According to PBE0-D3(BJ)//ωB97X-D3(BJ), dissociative electron attachment to gas-phase ZnCl(NC4H8) forming NC4H8⁻ and ZnCl (ligand: pyrrolidino) (remark: not checked against measurements) has a minimum energy thermochemically required for the reaction at 0 K of 2.22 eV.
According to r2SCAN-D4//ωB97X-D3(BJ), the gas-phase ion-pair formation e⁻ + TaF3(OH) → TaF2(OH)⁺ + F⁻ + e⁻ (remark: not checked against measurements) has a minimum energy thermochemically required for the reaction at 0 K of 10.02 eV.
At the B2GP-PLYP-D3(BJ)//ωB97X-D3(BJ) level, the gas-phase ion-pair formation e⁻ + BCl3(py) → BCl2(py)⁺ + Cl⁻ + e⁻ (py: pyridine) (remark: not checked against measurements) shows a minimum energy thermochemically required for the reaction at 0 K of 6.14 eV.
According to PBE0-D3(BJ)//ωB97X-D3(BJ), the gas-phase dissociative ionization e⁻ + VO(OiPr)2 → V(OiPr)2 + O⁺ + 2 e⁻ (remark: not checked against measurements) has a minimum energy thermochemically required for the reaction at 0 K of 19.56 eV.
According to CCSD(T)//ωB97X-D3(BJ), the gas-phase ion-pair dissociation e⁻ + Ta(O)H2 → TaH2⁺ + O⁻ + e⁻ (remark: not checked against measurements; some of this molecule's thresholds have a large triples correction) has a minimum energy thermochemically required for the reaction at 0 K of 14.56 eV.
At the r2SCAN-D4//ωB97X-D3(BJ) level, the gas-phase dissociative electron attachment e⁻ + BCl2(NEt2) → BCl2⁻ + NEt2 (remark: not checked against measurements) shows a minimum energy thermochemically required for the reaction at 0 K of 3.85 eV.
According to B2GP-PLYP-D3(BJ)//ωB97X-D3(BJ), the gas-phase ion-pair formation e⁻ + PH2(SMe) → PH(SMe)⁺ + H⁻ + e⁻ (remark: not checked against measurements) has a minimum energy thermochemically required for the reaction at 0 K of 10.14 eV.
At the r2SCAN-D4//ωB97X-D3(BJ) level, dissociative electron capture by NiF yielding Ni⁻ + F in the gas phase (remark: not checked against measurements; an electronic state is unsure) shows a minimum energy thermochemically required for the reaction at 0 K of 3.41 eV.